Within PBEsol, the Al2Ta3 (101) surface (P4/mbm, No. 127) (slab thickness = 10.8 Å) is found to have a theoretical energy band gap of 0.00 eV. the WTi2 (010) surface (P21/m, No. 11) (slab thickness = 6.7 Å) was studied in HSE06, where its theoretical energy band gap equals 0.00 eV. Within optB86b-vdW, the NiRuY2 (110) surface (Fm-3m, No. 225) (slab thickness = 9.5 Å) is found to have a theoretical energy band gap of 0.00 eV. Within HSE06, Al2MoCr3V6 (I4mm, No. 107) is found to have a theoretical energy band gap of 0.00 eV. The (001) surface of RuAsSe (P21/c) (5.7 Å film) was studied in r2SCAN, where its theoretical energy band gap equals 0.00 eV. The (100) surface of AgInBi (Immm) (8.3 Å film) was studied in HISS, where its theoretical energy band gap equals 0.00 eV. the Nb4TiC4 (001) surface (I4/m, No. 87) (slab thickness = 4.4 Å) was studied in HSE06, where its theoretical energy band gap equals 0.00 eV. Within HISS, WNbTa2C3 (R3m, No. 160) is found to have a theoretical energy band gap of 0.00 eV. Within LDA, Co3PtGe4 (Pm, No. 6) is found to have a theoretical energy band gap of 0.00 eV. the Cu3NiPt2 (001) surface (I41/amd, No. 141) (slab thickness = 16.5 Å) was studied in HSE06, where its theoretical energy band gap equals 0.00 eV. Within HISS, the (110) surface of ScHfIr2 (P4/mmm) (11.0 Å film) is found to have a theoretical energy band gap of 0.00 eV. Within HSE06, cubic Cs2NaAlF6 (Fm-3m) is found to have a theoretical energy band gap of 9.01 eV. In3Pd2 (C2/m, No. 12) was studied in PBEsol, where its theoretical energy band gap equals 0.00 eV. Sn2AgAu (P21/m, No. 11) was studied in BEEF-vdW, where its theoretical energy band gap equals 0.00 eV. The (11-20) surface of Ga4N3P (R3m) (6.7 Å film) was studied in HSE06, where its theoretical energy band gap equals 1.80 eV. WZrMn2O8 (Cmmm, No. 65) was studied in optB88-vdW (remark: not the ground state), where its theoretical energy band gap equals 0.00 eV. Within r2SCAN, the (010) surface of Ir2Sn3 (C2/c) (9.0 Å film) is found to have a theoretical energy band gap of 0.00 eV. The (10-10) facet of CdCN2 (cadmium carbodiimide) (R-3m, No. 166) (slab thickness = 5.1 Å) was studied in r2SCAN, where its theoretical energy band gap equals 0.00 eV. the KNCO (11-20) surface (R3m, No. 160) (slab thickness = 10.4 Å) was studied in PBEsol, where its theoretical energy band gap equals 4.27 eV. the AgYCa2 (110) surface (P4mm, No. 99) (slab thickness = 5.2 Å) was studied in optB88-vdW, where its theoretical energy band gap equals 0.00 eV. GeBiTe3 (P-31m, No. 162) was studied in PBEsol+D3, where its theoretical energy band gap equals 0.00 eV. the AlZn2BaGe (100) surface (I4mm, No. 107) (slab thickness = 6.7 Å) was studied in LDA, where its theoretical energy band gap equals 0.00 eV. the AlMo2 (10-11) surface (P-3m1, No. 164) (slab thickness = 6.6 Å) was studied in HSE12s, where its theoretical energy band gap equals 0.00 eV. the Ni5Fe2 (100) surface (C2/m, No. 12) (slab thickness = 10.0 Å) was studied in PBEsol, where its theoretical energy band gap equals 0.00 eV. Nb3Hf3Si2 (R-3, No. 148) was studied in BEEF-vdW, where its theoretical energy band gap equals 0.00 eV. An isolated sheet of ordered Hf0.5Ti0.5S2 (C2/m, No. 12) (layer count 4) was studied in r2SCAN+D3(BJ), where its theoretical energy band gap equals 0.62 eV. the CaLiAs (001) surface (Pnma, No. 62) (slab thickness = 7.8 Å) was studied in HISS, where its theoretical energy band gap equals 1.41 eV. Within r2SCAN, GaBiS2 (P-1) is found to have a theoretical energy band gap of 0.00 eV. Fe2CoGe (F-43m) was studied in HSE06, where its theoretical energy band gap equals 0.00 eV. Within HSE06, the CV2 (110) surface (Pbcn, No. 60) (slab thickness = 10.6 Å) is found to have a theoretical energy band gap of 0.00 eV. In the lab, bulk VC0.5 (alloy, orthorhombic, Pbcn) shows a band gap of 0 eV (a metal, no gap). the RhLiRb2Br6 (10-10) surface (P-3m1, No. 164) (slab thickness = 6.3 Å) was studied in PBEsol, where its theoretical energy band gap equals 1.47 eV. Within N12, the (10-11) surface of Co4Cu (R-3m) (8.5 Å film) is found to have a theoretical energy band gap of 0.00 eV.